[r2SCAN+rVV10] In4Se3S (space group P63mc): energy above hull (E_hull) = 8 meV/atom, atomization energy per atom = 3.38 eV per atom, density = 5.27 g cm⁻³
[r2SCAN+U] Ba3CrNb2O9 (space group #164), at 300 kelvin: cubic-to-harmonic force ratio in percent at classical thermal displacements = 14, four-phonon share of heat-carrying phonon scattering in per cent = 3, off-diagonal contribution to lattice thermal conductivity in percent = 5
[r2SCAN+rVV10] Ba5SrS6 (space group #12), at 300 kelvin: single-grain lattice thermal conductivity κ_l (a axis, 100 nm grain) = 2.6 W/(m·K), b-axis lattice thermal conductivity of a single 100 nm grain = 2.4 W/(m·K), single-grain lattice thermal conductivity κ_l (c axis, 100 nm grain) = 2.6 W/(m·K)
[DFT-r2SCAN] Mn2GaCr3S8 (space group #166): Mn phonon band center = 174 cm⁻¹, Ga phonon band center = 149 cm⁻¹, Cr phonon band center = 235 cm⁻¹, S phonon band center = 265 cm⁻¹
[r2SCAN with spin–orbit coupling] UO3 (space group #221), holes in the valence band (remark: The undoped crystal's own electrons and holes change the coefficient by 10 μV/K or more up to 10¹⁸ per cm³ at 900 K, and the second set's often at heavier doping and lower temperature too. Those values hang on the gap, and on giving electrons and holes the same relaxation time. r2SCAN usually makes a gap too narrow. HSE06 gives these bands a gap of 2.39 eV): thermopower at 900 K for a doping level of 1e+18 cm⁻³ = 578 μV K⁻¹, thermopower at 900 K for a doping level of 1e+19 cm⁻³ = 465 μV K⁻¹, thermopower at 900 K for a doping level of 1e+20 cm⁻³ = 273 μV K⁻¹, thermopower at 900 K for a doping level of 1e+21 cm⁻³ = 107 μV K⁻¹
[r2SCAN with spin–orbit coupling] SrP2O6 (space group #14), holes in the valence band (remark: The holes are so heavy that they may hop rather than move in bands, which the calculation assumes): thermopower at 300 K for a doping level of 1e+18 cm⁻³ = 742 μV K⁻¹, thermopower at 300 K for a doping level of 1e+19 cm⁻³ = 544 μV K⁻¹, thermopower at 300 K for a doping level of 1e+20 cm⁻³ = 346 μV K⁻¹, thermopower at 300 K for a doping level of 1e+21 cm⁻³ = 154 μV K⁻¹
[DFT-r2SCAN] 2H-CuGaO2: mean longitudinal optical phonon energy = 71 meV
[HSE06 with spin–orbit coupling] BaMg5Si3 (space group #63), holes in the valence band: thermopower at 300 K for a doping level of 1e+18 cm⁻³ = 61 μV K⁻¹, thermopower at 300 K for a doping level of 1e+19 cm⁻³ = 194 μV K⁻¹, thermopower at 300 K for a doping level of 1e+20 cm⁻³ = 102 μV K⁻¹, thermopower at 300 K for a doping level of 1e+21 cm⁻³ = 29 μV K⁻¹